First-principles data

We ran HSE06 hybrid DFT on Ga_Si near the a-SiO2/a-InGaZnO4 interface (0.1 Å into the amorphous SiO2 from interface 1, at a site bonded to 4 O) (remark: one site in one model; this method missed its lab check) and found that its transition level above valence band of amorphous InGaZnO4 (0/-1) is 1.06 eV, its transition level below conduction band of amorphous InGaZnO4 (0/-1) is 1.56 eV, its transition level above valence band of amorphous SiO2 (0/-1) is 1.45 eV and its transition level below conduction band of amorphous SiO2 (0/-1) is 6.02 eV.